Calculated properties

Compound	Symmetry	Case	Method	Remark	Result
interstitial O atom near the interface of a Si<sub>4</sub>O<sub>5</sub>N<sub>2</sub> layer on Si(001)	-	5.0 Å into the amorphous Si4O5N2 from interface 2, bonded to 1 N + 1 Si at charge 0, bonded to 2 Si at charge -2	DFT (r2SCAN)	one site in one model; not converged with the cell's size; its depth differs with its charge; the same calculation in HSE06 missed its lab check	effective correlation energy U (negative for negative-U behavior), charge state -1 0.06 eV
GeSi3	P-4m2	Ti on Ge's site, an ordered alloy, with the pure elements as reservoirs	rev-vdW-DF2 with HSE06 band edges	not checked against measurements	formation energy with the Fermi level at midgap 2.15 eV; equilibrium charge state for a mid-gap Fermi level 0.00 e
ordered inverse spinel Zn<sub>2</sub>SnO<sub>4</sub>	P4<sub>1</sub>22	antimony atom occupying a zinc lattice site, Wyckoff 4c, CN = 4 (O), d<sub>avg</sub> = 1.99 Å	G0W0 from r²SCAN + r²SCAN relaxation energies	a charge may not be stable; the host's gap may be too narrow; not converged with the cell's size; not checked against measurements	charge-state transition level (2+/+) referenced to the VBM 2.02 eV
otherwise H-covered 4H-SiC(0001)	-	reaction C2H5* → H* + C2H4(g) (β-hydride elimination; the group's β H atom goes to the Si atom that bore the alkyl) at two neighbouring top atoms (Si-C2H5 and Si-H), slab model with a 0.98 nm² lateral cell	transition-state theory on ωB97M-V//r²SCAN+rVV10 with a CCSD(T) cluster correction	not checked against measurements	lg(k/s⁻¹) at 1100 °C -1.1; lg(k/s⁻¹) at 1350 °C 1.2; lg(k/s⁻¹) at 1600 °C 2.8
short-circuited thin-film capacitor of (001)-oriented P4mm KNbO<sub>3</sub> contacted by the SrO planes of two SrRuO<sub>3</sub>(001) electrodes	-	17 cation layers, NbO<sub>2</sub>-terminated, cubic perovskite SrRuO<sub>3</sub> strained to match the film, abrupt interfaces, single domain	PBEsol on r²SCAN+rVV10 geometries	the same calculation in r2SCAN+rVV10 missed its lab check; carriers spilled into the film in r2SCAN+rVV10, so barriers and fields reflect a pinned band edge, not the interface; includes any change in the interface's bonding	change in the interfacial barrier E<sub>C</sub> − E<sub>F</sub> on ferroelectric switching (P away from minus toward the electrode) 0.53 eV
isolated slab with 5 metal-atom layers built from bulk P42/nmc HfO<sub>2</sub> in the (101) orientation	-	indexed in a 3.6 × 3.6 × 5.2 Å basis, double-sided NH<sub>3</sub> adsorption, 3 per side per 45 Å² cell	r²SCAN+rVV10	not checked against measurements	relative energy of the parent bulk polymorph, referenced to bulk monoclinic P21/c 127.8 meV per cation
BN	F-43m	beryllium atom occupying a boron lattice site, charge-state-specific ground-state geometry	hybrid DFT (HSE06)	not checked against measurements	variation in defect formation energy with Fermi level at the top of the valence band, charge state -1, isotropic volume change of -1.5% 102 meV; variation in defect formation energy with Fermi level at the top of the valence band, charge state -1, isotropic volume change of +1.5% -103 meV; formation energy at -2% (001) biaxial strain relative to the unstrained crystal, charge state -1, Fermi level at the valence band maximum 95 meV; formation energy at +2% (001) biaxial strain relative to the unstrained crystal, charge state -1, Fermi level at the valence band maximum -407 meV; formation energy relative to the unstrained crystal at -1% strain under [110] uniaxial stress, charge -1, Fermi energy at the valence band edge -1 meV; formation energy relative to the unstrained crystal at +1% strain under [110] uniaxial stress, charge -1, Fermi energy at the valence band edge -102 meV
gaseous Hf(NHSi(NH2)3)Cl3	-	-	ωB97X-D3(BJ)	-	magnitude of the dipole moment 6.93 D
amorphous InGaZnO4 of low density (4.75 g/cm³)	-	Ga atom (bonded to 4 O; 3.51 Å from the defect) at an O vacancy (charge 0; the missing O was bonded to 2 Ga and 1 Zn; nearest metals Zn at 1.3 Å, Ga at 1.6 Å, Ga at 1.7 Å, Ga at 3.5 Å and In at 3.8 Å)	DFT (r2SCAN)	such values missed their lab check; a learned potential made the glass; the sign means little, as η is near 1	nuclear quadrupole coupling constant C_Q of ⁷¹Ga 11.6 MHz; η (EFG) 0.99
the gas-phase dissociation CFClI → CFCl + I	-	-	B2GP-PLYP-D3(BJ)//ωB97X-D3(BJ)	not checked against measurements	bond dissociation energy D_0 1.31 eV
O(2×1)/Mo(110) with threefold-hollow adsorption at θ_O = 0.5	-	Cl atom (bonded to 3 Mo of the surface) of reacted MoCl5 (split into Cl4Mo (on Mo and O) and Cl (on Mo)), surface coverage 0.89 nm⁻²	r²SCAN ΔSCF on r²SCAN+rVV10 geometries	its lab check passed, but had no case like this; other products may be lower	Cl 2p3/2 binding energy (referenced to the Fermi level, calibrated to one measured line) 198.84 eV
TaNiB	Cmcm	r²SCAN geometry, c < a < b setting	DFT (r2SCAN)	-	G/A (ballistic) across (111) 0.529 ×10¹⁵ S/m²
methylated a-SiO<sub>2</sub> slab modeling SiOCH, bearing 2.8 Si-CH<sub>3</sub> groups and 1.4 OH groups per nm²	-	reaction [CHO2]* + Ru(EtCp)2 → EtCp* + [CHO2]Ru(EtCp) (Ru(EtCp)2 = bis(ethylcyclopentadienyl)ruthenium) at a full inhibitor layer of HCOOH (bound by HCOOH + OH* → CHO2* + H2O; 1.4 per nm²), A = 1.45 nm², P = 10 Pa	transition-state theory on HSE06-D3(BJ)//r²SCAN+rVV10	not checked against measurements; from a constrained structure, not a true saddle; one patch of a glass that a learned potential made; the slab may have a lower form; with estimated vibrations	log10 of the net rate per site in s⁻¹ at 150 °C, for this reaction in the absence of competing ones -35.8; log10 of the net rate per site in s⁻¹ at 250 °C, for this reaction in the absence of competing ones -29.2; log10 of the net rate per site in s⁻¹ at 350 °C, for this reaction in the absence of competing ones -24.6
TaSi<sub>2</sub>	P6<sub>2</sub>22	vacancy-mediated migration of nickel, occupying the Ta lattice site, associated with a missing Ta atom	DFT (r2SCAN)	this method missed its lab check; an upper bound	extrinsic diffusion activation energy (fixed vacancy concentration) 5.13 eV
Ti at the coincidence interface of Ru(0001) with Ti(0001)	-	lowest-energy site, 1 solute atom per 1.01 nm², 16:13 coincidence of surface unit cells, 13.9° in-plane rotation, Ti strained by 2.2% and 2.2%	DFT (r2SCAN)	an idealized interface, with no sites tried inside the Ti	d<sub>min</sub>(Ti-Ru) at the Ti solute 2.62 angstrom; μ<sub>Hirshfeld</sub>(Ti solute) 0.00 μB; volume of the Voronoi polyhedron around the Ti solute 13.9 Å³
reactant complex of the gas-phase reaction Al(CH3)3 + cyclo[NHSiH2NHSiH2] → Al(cyclo[NSiH2NHSiH2])(CH3)2 + CH4	-	singlet; second reactant: a molecular model of a silazane ring of two Si; surface modeled: silicon nitride	ωB97X-D3(BJ)	-	Hirshfeld group charge Q of the atoms originating from the first reactant -0.29 e
breaking of the Si-Sn bond in a cluster model of SiGeSn, Si(OH)<sub>3</sub>-SnH<sub>3</sub>, on reaction with F⁻ in the aqueous phase	-	3 extra explicit H2O, [etchant] = 1 M, associative pathway	ωB97M-V/SMD//B3LYP-D4	this method missed its lab check	ΔG‡(25 °C, largest rise from reactants or any earlier minimum) 37.4 kJ mol⁻¹; log10(k<sub>Eyring</sub>/s⁻¹) per bond at 25 °C with 1 mol/L etchant 6.2
CH<sub>3</sub>OH(ads) → CH<sub>2</sub>OH(ads) + H(ads) on Si-terminated CoSi<sub>2</sub>(111)	-	-	r²SCAN+rVV10//rev-vdW-DF2	the same calculation in rev-vdW-DF2 missed its lab check	forward activation barrier from the adsorbed reactant 1.24 eV; E<sub>TS</sub> relative to the gas-phase reactant 0.54 eV
the reaction Ni(CH2CHCH2)Cp(g) + 2 SiH4(g) → NiSi2(s) + CpH(g) + CH3CHCH2(g) + 3 H2(g)	-	-	ωB97M(2) with measured sublimation enthalpies and rev-vdW-DF2's formation energy of the solid	the same calculation in ωB97M-V missed its lab check	ΔH_298K for the reaction -0.99 eV
Re2Al	I4/mmm	Re on Al's site paired with one Al vacancy	DFT (PBEsol)	not checked against measurements	association energy (> 0 is attractive) for Al vacancy and Re on Al's site 0.25 eV
HNMe2 adsorbed on Si(100)-(2×1), with one F on each dimer atom	-	coverage 0.85 per nm², intact	r²SCAN+rVV10	not checked against measurements	adsorbate binding energy E<sub>b</sub> (more negative = stronger binding) -0.81 eV
a-SiO<sub>2</sub>/a-InGaZnO<sub>4</sub> interface with a nearby oxygen vacancy	-	distance to interface 1 = 3.3 Å, in a-InGaZnO<sub>4</sub>, nearest neighbors 1 × Ga, 1 × In, 2 × Zn	HISS	one site in one model; one charge is only metastable; the glass itself may hold the carrier; includes a wider rearrangement of the stack; not converged with the cell's size; a lower structure may be missing; the same calculation in HSE06 missed its lab check	trap energy E<sub>T</sub> − E<sub>V</sub> for the +2/+1 transition, with respect to the a-InGaZnO<sub>4</sub> valence band 3.78 eV
the gas-phase ion-pair formation e⁻ + SiMe2(tBu) → SiMe(tBu)⁺ + CH3⁻ + e⁻	-	-	PBE0-D3(BJ)//ωB97X-D3(BJ)	not checked against measurements	E<sub>th</sub> (thermochemical, 0 K) 10.10 eV
Cu<sub>2</sub>O(100) with a bridging OH density of 5.6 nm⁻², as a model of the native oxide on Cu	-	reaction O-H* + MoCl5 → O-MoCl4* + HCl at a full inhibitor layer of butylphosphonic acid (bound by BuPO3H2 + OH* → PC4H10O3* + H2O; 5.6 per nm²), less one molecule per cell,, 1.43 nm² of surface per supercell	rev-vdW-DF2//r²SCAN+rVV10	not checked against measurements; a higher saddle may lie on the way; a surface atom is drawn up, over an unknown barrier; an unconfirmed saddle; the reference layer relaxed to a lower form	E<sub>TS</sub> − E(separated reactants) 0.35 eV; E<sub>TS</sub>(inhibited) − E<sub>TS</sub>(uninhibited), each at its best site 1.84 eV
the gas-phase dissociative electron attachment e⁻ + Ir(thd)(CO)2 → Ir(CO)2 + thd⁻	-	thd: 2,2,6,6-tetramethyl-3,5-heptanedionato	r²SCAN-D4//ωB97X-D3(BJ)	not checked against measurements	E<sub>th</sub> (thermochemical, 0 K) 1.99 eV
a free-standing (001) film of 10 cation layers cut from rutile (P42/mnm) TiO2	-	2×2 cell, with 4 × (O replaced by NH) on each face per 84 Å² cell	r²SCAN on r²SCAN+rVV10 geometries	not checked against measurements; these methods wrongly put other TiO2 phases below rutile	energy relative to the bulk rutile (P42/mnm) phase and free NH3 and H2O at 0 K 593.1 meV per cation
Cu(110) with one Cu atom 3.7 Å below the surface replaced by P	-	-	BEEF-vdW on rescaled rev-vdW-DF2 geometries	the same calculation in rev-vdW-DF2 missed its lab check on pure metals	E<sub>subst</sub> for P replacing Cu, with μ(P) = E(PH<sub>3</sub>, gas) − (3/2)E(H<sub>2</sub>, gas) and μ(Cu) = E(solid Cu) per atom 0.09 eV
Pca2_1 Hf<sub>0.5</sub>Zr<sub>0.5</sub>O<sub>2</sub> (100) slab in vacuum (6 cation layers)	-	polar axis c, Hf and Zr in alternate planes, 1×2 cell, bare, doped with 2 N for O and 1 O vacancy per 51 Å² cell, dopants in the outermost cation layer at the face with the lower vacuum level before doping	one-shot HSE06 on r²SCAN+rVV10 orbitals and geometries	not checked against measurements; the doped film is only metastable	ΔE<sub>sol</sub> (reactant NH<sub>3</sub>, product H<sub>2</sub>O) 2.543 eV per N
O vacancy near the interface of SiO<sub>2</sub> on Si<sub>3</sub>N<sub>4</sub>	-	distance to interface 2 = 0.4 Å, in a-Si<sub>3</sub>N<sub>4</sub>, Si coordination number 2	TASK	one site in one model; the same calculation in HSE06 missed its lab check	effective correlation energy U (negative for negative-U behavior), charge state +1 -1.00 eV
amorphous oxide with a metal composition of In:Ga:Zn = 1:3:6	-	O atom (neighbours Ga at 1.90 Å (which has 4 O), Zn at 1.96 Å (3 O), Zn at 2.03 Å (5 O), Zn at 2.07 Å (3 O); 2.93 Å from the defect) at an O vacancy (charge 0; the missing O was bonded to 1 Ga and 3 Zn; nearest metals Ga at 1.6 Å, Zn at 1.6 Å, Zn at 1.9 Å, Zn at 2.5 Å and Zn at 3.3 Å)	DFT (r2SCAN)	not checked against measurements; a learned potential made the glass; with the core hole its sign may differ	O 1s binding energy shift without final-state effects, relative to the O average in the defect-free film 0.43 eV; initial-state O 1s core-level binding energy shift relative to the same atom in the defect-free structure 0.24 eV
bare C54-TiSi2(001)	-	W atom (bonded to 6 F, and to 2 Si and Ti of the surface) of intact adsorbed WF6, coverage 0.64 per nm²	PBEsol ΔSCF on r²SCAN+rVV10 geometries	not checked against measurements; the thin slab distorts; the surface is metastable, as it has a lower form; at best metastable, as a reacted form is lower; less sure for a transition metal in a compound	ΔE<sub>B</sub>(W 4f7/2) relative to W bound to 6 F in WF<sub>6</sub>(g), with the adsorbate-free work function φ added to the Fermi-referenced E<sub>B</sub> -8.15 eV
wurtzite GaN	-	fluorine at an interstitial site next to an oxygen atom occupying a nitrogen lattice site, charge +1, spin 1/2, about C1 symmetry, nucleus: Ga with 4 N at 1.95 to 1.96 Å, 2.7 Å from the atom with the most spin	hybrid DFT (HSE06)	this charge is never the stable one; the isotropic part lacks core polarization	gallium-69 hyperfine parameter along the principal axis of weakest coupling -24.0 MHz; intermediate-magnitude principal value of the ⁶⁹Ga hyperfine tensor -25.6 MHz; gallium-69 hyperfine parameter along the principal axis of strongest coupling -26.5 MHz